Simulation summary

When an Al atom (bonded to O and 2 C, and to O of the surface) of intact adsorbed AlMe2(OiPr) on amorphous SiO2 with 4.1 Si-CH3 per nm² (coverage 0.69 per nm²) is calculated with r2SCAN+rVV10 (remark: one small patch, and a learned potential made the glass), the bond distance R(Al–O) is 1.85 Å, the minimum Al–C bond length is 1.92 Å, the Al-C bond length (max) is 1.96 Å, the d(Al–O_surf) is 1.85 Å and the vertical position with respect to the top non-H surface atom prior to adsorption is -1.0 Å.
When an Al atom (bonded to 3 O) of gaseous triethoxoaluminium (Al(OEt)3) (in the isolated-molecule limit) is calculated with r2SCAN+rVV10, the bond distance R(Al–O) is 1.68 Å.